First-principles data

| Crystal | Symmetry | Case | Theory | Remark | Calculated band gap [eV] |
|---|---|---|---|---|---|
| MgSnP | P4/nmm | (100) surface, 17.5 Å film | HSE06 hybrid DFT | - | 0.0 |
| BrCsFI | I4/mmm, no. 139 | - | HSE06 hybrid DFT | - | 2.8 |
| CoIn$_{2}$NiSb$_{2}$ (11$\bar{2}$0) surface | R3m, no. 160 | d$_{slab}$ = 4.3 Å | HSE12 | - | 0.0 |
| HfNbMnCo | F-43m | (110) surface, 6.5 Å film | HSE06 hybrid DFT | - | 0.0 |
| BiInN$_{2}$Ti$_{4}$ (11$\bar{2}$0) surface | P$\bar{6}$m2, no. 187 | d$_{slab}$ = 8.0 Å | HSE06 hybrid DFT | - | 0.0 |
| Ag$_{2}$IrY$_{3}$ (10$\bar{1}$0) surface | P$\bar{3}$m1, no. 164 | d$_{slab}$ = 4.3 Å | DFT (PBEsol) | - | 0.0 |
| Ni$_{3}$Sc$_{2}$Zn (10$\bar{1}$0) surface | P6$_{3}$/mmc, no. 194 | d$_{slab}$ = 4.3 Å | r2SCAN+rVV10 | - | 0.0 |
| Al$_{5}$Co$_{4}$Zn | P4/mmm, no. 123 | - | BEEF-vdW | - | 0.0 |
| Ag$_{2}$Se$_{8}$Sn$_{3}$ | C2/m, no. 12 | - | r2SCAN meta-GGA | - | 0.0 |
| Nb$_{2}$Ni$_{6}$Ta$_{5}$ (10$\bar{1}$1) surface | R$\bar{3}$m, no. 166 | d$_{slab}$ = 4.2 Å | HSE06 hybrid DFT | - | 0.0 |
| Ag$_{4}$Zn$_{5}$ | - | (100)-oriented slab, approx. thickness: 8 Å, orientation: {110} (parent cubic basis) | HSE06 hybrid DFT | - | 0.0 |
| NiPt$_{5}$ (10$\bar{1}$0) surface | P$\bar{6}$2m, no. 189 | d$_{slab}$ = 12.2 Å | HSE06 hybrid DFT | - | 0.0 |
| CuLi$_{5}$O$_{4}$ (100) surface | P$\bar{1}$, no. 2 | d$_{slab}$ = 6.6 Å | DFT (PBEsol) | - | 1.2 |
| Ag$_{4}$La$_{5}$ | C2/m, no. 12 | - | r2SCAN meta-GGA | - | 0.0 |
| HfSiTa (001) surface | I4/mmm, no. 139 | d$_{slab}$ = 14.5 Å | HSEsol | - | 0.0 |
| Ga$_{2}$Y$_{3}$Zn (10$\bar{1}$0) surface | P$\bar{3}$m1, no. 164 | d$_{slab}$ = 4.3 Å | HSE06 hybrid DFT | - | 0.0 |
| Ba4CrCuF12 | C2/m | - | HSE06 hybrid DFT | - | 4.1 |
| Li2TlCl3 | - | (010) film, about 8 Å thick (on the ordered crystal's own axes), with Cs for the outermost Tl | GW (G0W0@r2SCAN) | doubtful | 7.2 |
| Cl$_{3}$FRb$_{2}$V (100) surface | Immm, no. 71 | d$_{slab}$ = 8.4 Å | HISS | not the ground state; doubtful: the run may have ended in a false, metastable or unconverged electronic or spin state | 0.0 |
| beta-O$_{7}$Si$_{2}$Y$_{2}$ | C2/m, no. 12 | - | HSE06 hybrid DFT | - | 6.5 |
| FeCo5 | Cmmm | - | r2SCAN meta-GGA | - | 0.0 |
| AgSe$_{3}$Sn$_{2}$ (010) surface | Immm, no. 71 | d$_{slab}$ = 8.6 Å | r2SCAN meta-GGA | - | 0.0 |
| Ca$_{3}$STe$_{2}$ | P$\bar{3}$m1, no. 164 | - | DFT (PBEsol) | - | 1.2 |
| AgAsNa$_{2}$S$_{4}$ | I$\bar{4}$, no. 82 | - | r2SCAN meta-GGA | - | 1.5 |